We ran time-dependent r2SCAN on AlLiSiS4 (Pc, no. 7) and found that its main peak position of the TDDFT energy-loss function is 19.2 eV.
We ran time-dependent LDA on RuRe2B6 (Cmcm, no. 63) and found that its main peak position of the TDDFT energy-loss function is 27.9 eV.
When RhIr2 (C2/m) is calculated with time-dependent r2SCAN, the main peak position of the TDDFT energy-loss function is 34.2 eV.
We ran time-dependent r2SCAN on OsRuRe14 (P-6m2, no. 187) and found that its main peak position of the TDDFT energy-loss function is 28.8 eV.
When PtOs7Re2 (P-6m2, no. 187) is calculated with time-dependent r2SCAN, the main peak position of the TDDFT energy-loss function is 31.1 eV.
When OsRuRe (P21/m, no. 11) is calculated with time-dependent r2SCAN, the main peak position of the TDDFT energy-loss function is 30.3 eV.
When Re8WC (Pmn21, no. 31) is calculated with time-dependent r2SCAN, the main peak position of the TDDFT energy-loss function is 28.3 eV.
We ran time-dependent r2SCAN on silicon monophosphide (P42/m, no. 84) and found that its main peak position of the TDDFT energy-loss function is 17.1 eV.